Calculated properties

r2SCAN gives PdNiGe (P4/nmm) (+1.5% biaxial strain in the (110) plane, other dimensions held) a density of states N(E) averaged over approximately EF ± 0.2 eV of 0.174 states/eV per atom, an energy relative to the unstrained structure of 7.594 meV per atom and a direction-averaged in-plane stress σip (positive for tension) of 5.730 GPa.
HSE06 gives Nb3Mo3PtAl (R3) (remark: doubtful: the average over energy may be far from the value at the Fermi level itself, and can even change the other way) a density of states N(E) averaged over approximately EF ± 0.2 eV of 0.733 states/eV per atom.
PBEsol predicts that Sc3NbO (Pm-3m) (remark: without LO-TO splitting) has a highest Γ-point phonon frequency of 412 cm^-1.
r2SCAN+D3(BJ) predicts that CdHgZn2S4 (R3m) (ε_[11-20] = -3%, uniaxial) has a mean atomic volume of 21.9 Å3/atom.